Simulation summary

Crystal & Space group & System & Theory & Result \\
\hline
Cu4In3AlO8 & No. 10 & at 4 GPa & PBEsol & calculated band gap 0.63 eV \\
CrPd3Co2O6 & No. 12 & +0.75% biaxial strain in the (001) plane & PET-OMat-S (machine-learned potential) & energy relative to the unstrained cell 1.179 meV/atom; mean in-plane stress, positive in tension 2.238 GPa \\